Simulation summary

crystal & symmetry & case & method & electronic density of states near the Fermi level (within about 0.2 eV) [states/eV per atom] \\
\hline
SnWS$_{4}$ & P2/m & at 3 GPa & rev-vdW-DF2 & 0.290 \\